{"compound": "MgCdSn2O6", "space_group": "No. 146", "system": "substitutional Ta on the Sn site (site 1 of 2), 1 out of 8", "method": "r2SCAN meta-GGA", "unit cell dimension a [Å]": 5.402, "c lattice constant [Å]": 14.43, "average of the 6 shortest interatomic distances from the doping site [Å]": 2.012, "change in cell volume per atom [%]": 0.660}
{"compound": "phenacite-type Ge3N4", "system": "substitutional C on the N site (site 1 of 2), 1 out of 16", "method": "GGA-PBE", "unit cell dimension a [Å]": 8.137, "c lattice constant [Å]": 3.127, "average of the 3 shortest interatomic distances from the doping site [Å]": 1.905, "change in cell volume per atom [%]": 1.104}
{"compound": "HfPtGe2(100) surface", "space_group": "No. 31", "system": "t_film = 7.7 Å", "method": "GGA-PBEsol", "remark": "doubtful: it includes the strain energy of another functional's geometry", "surface energy σ [J m⁻²]": 1.58}
{"compound": "InAlAsBi(11-20) surface", "space_group": "No. 160", "system": "t_film = 20.1 Å", "method": "r2SCAN+D3(BJ)", "E_vac − E_CBM [eV]": 4.23}
{"compound": "Al7InP6As2", "space_group": "No. 5", "system": "substitutional Ru on the Al site (site 4 of 4), 1 out of 14", "method": "GGA-PBE", "unit cell dimension a [Å]": 22.94, "unit-cell parameter b [Å]": 5.638, "c lattice constant [Å]": 5.609, "average of the 4 shortest interatomic distances from the doping site [Å]": 2.328, "change in cell volume per atom [%]": -0.578}
{"compound": "FeSi-type AlPt", "system": "neutral Al-on-Pt antisite, Pt-rich case, periodic cell with 32 atoms", "method": "r2SCAN meta-GGA", "formation enthalpy [eV]": 4.27}
{"compound": "CdZnSe2(010) surface", "space_group": "No. 26", "system": "t_film = 21.6 Å", "method": "HSE06@PBE", "E_vac − E_CBM [eV]": 4.22}
{"compound": "Cu2STe", "space_group": "No. 99", "system": "two-dimensional (2D) nanosheet, 2-layer", "method": "PBE+D3(BJ)", "mean distance to the closest neighbouring atom [Å]": 2.372, "z_max − z_min of the atomic positions [Å]": 8.865, "average interlayer distance d [Å]": 5.578}
{"compound": "Mg5ZnO6(100) surface", "space_group": "No. 12", "system": "t_film = 12.7 Å", "method": "r2SCAN meta-GGA", "surface energy σ [J m⁻²]": 1.08}
{"compound": "Hf3Zr2N5", "space_group": "No. 12", "system": "substitutional C on the N site (next to 6 Hf), 1 out of 15", "method": "GGA-PBE", "remark": "doubtful", "ΔE_sub [eV]": 0.93}
{"compound": "B1 PbS(001) surface", "system": "t_film = 8.9 Å", "method": "GGA-PBEsol", "calculated Eg (direct) [eV]": 0.873, "measured": "bulk PbS (rocksalt, Fm-3m): smallest direct gap 0.41 eV (300 K)"}
{"compound": "TaSi3C4(11-20) surface", "space_group": "No. 156", "system": "t_film = 7.9 Å", "method": "r2SCAN meta-GGA", "E_vac − EF [eV]": 4.17}
{"compound": "Cu2TlSe2(100) surface", "space_group": "No. 139", "system": "t_film = 7.6 Å", "method": "r2SCAN+SOC", "remark": "doubtful: it includes the strain energy of another functional's geometry", "surface energy σ [J m⁻²]": 0.40}
{"compound": "GaAlN2(110) surface", "space_group": "No. 123", "system": "t_film = 8.3 Å", "method": "rSCAN", "VBM depth below vacuum [eV]": 4.53}
{"compound": "GaAlS3", "space_group": "No. 9", "method": "PET-MAD-S 1.6 (machine-learned potential)", "lowest optical phonon frequency at Γ (imaginary shown as negative) [cm^-1]": 81.12}
{"compound": "In2PAs", "space_group": "No. 8", "method": "PET-OMAD-S (machine-learned potential)", "V/N [Å3/atom]": 26.8}